Calculated properties

Crystal, Symmetry, System, Theory, Result
Al8Fe4Np, I4/mmm, -, HISS, N(E) within ~0.4 eV of E_F 0.327 states/eV per atom; spin polarisation near the Fermi level -22.91 %; maximum spin magnetic moment on a single atom 2.789 μB
Ge3Y5, P63/mcm, "scandium at the germanium position, 16.7% Sc", optB88-vdW, N(E) within ~0.4 eV of E_F 0.904 states/eV per atom